First-principles data

| formula | space group | theory | calculated band gap [eV] |
|---|---|---|---|
| YBi2CuO4Cl2 | I-4m2 | hybrid DFT (HSE06) | 2.1 |